DFT results

MgMn6Sn6 (P6/mmm) ((0001)-layered antiferromagnetic order) was studied in r2SCAN meta-GGA, where its average volume per atom equals 18.7 A^3/atom.
Within DFT-LDA, TaAs (I41md) is found to have an average volume per atom of 16.8 A^3/atom.
Within PBE+SOC, rock-salt HfC ([001] axis strained uniaxially by +0.5%) is found to have an average volume per atom of 12.6 A^3/atom.
Within r2SCAN meta-GGA, HfZrNbN3 (I4mm) (+3% isotropic strain within the (001) plane) is found to have an average volume per atom of 12.0 A^3/atom.
Within CHGNet 0.3.0 (machine-learned potential), HfZr3O8 (P-4m2) is found to have an average volume per atom of 11.6 A^3/atom.
Within r2SCAN+rVV10, WCoNiPdSi8 (R3m) is found to have an average volume per atom of 14.1 A^3/atom.
Within SCAN, ReW2O9 (P-3m1) ([11-20] axis strained uniaxially by -1%) is found to have an average volume per atom of 13.5 A^3/atom.
SnPbSe2 (P4/mmm) was studied in r2SCAN meta-GGA, where its average volume per atom equals 28.2 A^3/atom.